r²SCAN+SOC gives the (010) surface of UReB4 (space group Cmmm) (9.3 Å film) a WF of 3.18 eV.
vdW-DF-cx predicts that the (110) surface of NbPt2 (space group I4/mmm) (9.6 Å film) has a WF of 4.65 eV.
BLYP predicts that a (100) thin film of ZrAu2 (thickness of about 7 Å, with substitution of the outermost Au by Ag) has a WF of 3.15 eV.
DFT (LDA) predicts that PdAuNiSn2(11-20) surface (space group P3m1) (film 8.7 angstroms in thickness) has a WF of 4.66 eV.
DFT-r2SCAN gives a (0001) thin film of Fe2Al (approx. thickness: 10 Å, orientation: {111} (parent cubic basis)) a WF of 4.01 eV.
HISS predicts that Hf6InN(11-20) surface (space group R-3) (film 12.6 angstroms in thickness) has a WF of 3.66 eV.
DFT-PBEsol predicts that In4GaTe3Se2(010) surface (space group R3m) (film 8.4 angstroms in thickness) has a WF of 4.54 eV.
DFT-PBEsol gives a (100) thin film of PdAgF4 (approximately 11 Å in thickness, {110}-oriented in the parent tetragonal frame, chlorine in place of the outermost fluorine) a WF of 5.77 eV.